{"formula": "Ca2LaSiN", "sg": "P4/mmm", "xc": "r2SCAN+rVV10", "density [g/cm^3]": 3.80, "ΔE vs. competing phases [meV per atom]": -32, "crystal binding energy relative to isolated atoms [eV per atom]": 4.65, "Fermi-level density of states [per eV per atom]": 0.02}
{"formula": "zircon-type ScVO4", "sg": "I41/amd", "xc": "r2SCAN", "density [g/cm^3]": 3.78, "ΔE vs. competing phases [meV per atom]": -55, "crystal binding energy relative to isolated atoms [eV per atom]": 6.48, "experimental value": "density = 3600 kg/m³, or 3.6 g/cm³"}
{"formula": "Ba2ZnSb2", "sg": "Ibam", "xc": "r2SCAN", "density [g/cm^3]": 5.36, "ΔE vs. competing phases [meV per atom]": -64, "crystal binding energy relative to isolated atoms [eV per atom]": 3.21}
{"formula": "CoRh3Ir2P3", "sg": "P4/nmm", "xc": "r2SCAN", "density [g/cm^3]": 11.45, "ΔE vs. competing phases [meV per atom]": 26, "crystal binding energy relative to isolated atoms [eV per atom]": 5.68, "Fermi-level density of states [per eV per atom]": 0.33}
{"formula": "Pb3ZnP5O9N5", "sg": "P1", "xc": "r2SCAN", "density [g/cm^3]": 6.13, "ΔE vs. competing phases [meV per atom]": 24, "crystal binding energy relative to isolated atoms [eV per atom]": 4.82}
{"formula": "NbVIn2C", "sg": "R3m", "xc": "r2SCAN", "density [g/cm^3]": 7.71, "ΔE vs. competing phases [meV per atom]": 29, "crystal binding energy relative to isolated atoms [eV per atom]": 5.06, "Fermi-level density of states [per eV per atom]": 0.46}
{"formula": "Pa3SnB", "sg": "Pm-3m", "xc": "r2SCAN+rVV10", "density [g/cm^3]": 11.92, "ΔE vs. competing phases [meV per atom]": 203, "crystal binding energy relative to isolated atoms [eV per atom]": 6.25, "Fermi-level density of states [per eV per atom]": 1.18}
{"formula": "PrCo2Ga6", "sg": "P4/mmm", "xc": "r2SCAN", "density [g/cm^3]": 7.76, "Fermi-level density of states [per eV per atom]": 0.249}